Computed values

- low-cristobalite SiO2(101) (NH2 coverage: 4.9 nm⁻²), band of the rock of NH2 bonded to Si (mixed with the motion of the slab's own bonds; 7 modes per cell) at the reacting site before the step N-H* + HfCl4 → N-HfCl3* + HCl, slab model with a cell area of 1.6 nm²: HSE06-D3(BJ) (remark: not checked against measurements; one of several forms of this termination) infrared intensity per cell for polarization perpendicular to the surface 160 km/mol